Simulation summary

| crystal | case | functional | remark | initial-state O 1s binding-energy shift (relative to its element's mean in the defect-free film) [eV] | initial-state O 1s binding-energy shift (relative to the same atom without the defect) [eV] |
|---|---|---|---|---|---|
| amorphous InGaZnO4 | O atom (neighbours Ga at 1.81 Å (which has 4 O), Ga at 1.86 Å (4 O), In at 2.23 Å (6 O); 2.62 Å from the defect) at an O vacancy (charge +2; the missing O was bonded to 1 In, 1 Ga and 2 Zn; nearest metals Zn at 1.9 Å, Ga at 2.1 Å, Zn at 2.5 Å, In at 3.0 Å and Ga at 3.1 Å) | r²SCAN | not checked against measurements; a learned potential made the glass; without the cell's charged background, about 0.2 eV higher per unit of positive charge; with the core hole its sign may differ | 0.43 | 0.70 |